non-crystalline Ga-Zn oxide of metal composition Ga:Zn = 1:5, Zn atom (bonded to 4 O; 3.87 Å from the defect) at an O vacancy holding one H (charge +1; as H on metal; the missing O was bonded to 4 Zn; nearest metals Zn at 1.9 Å, Zn at 2.0 Å, Zn at 2.0 Å, Zn at 2.4 Å and Zn at 3.1 Å) / r²SCAN (remark: such values missed their lab check; a learned potential made the glass) / ⁶⁷Zn quadrupole coupling constant (C_Q): -13.8 MHz / asymmetry ηQ of the quadrupole coupling tensor: 0.72
polar Pca2₁ phase of HfO2 with 3.12 cat.% Si and 3.12 cat.% Ce, stress-free, one quasi-random Hf30SiCeO64 cell, single domain, axis 1 the long one and 3 along the polarization as counted from fluorite / PBEsol (remark: not checked against measurements) / elastic modulus C11: 341 GPa / elastic modulus C22: 385 GPa / elastic modulus C33: 381 GPa / elastic modulus C23: 134 GPa / elastic modulus C13: 109 GPa / elastic modulus C12: 136 GPa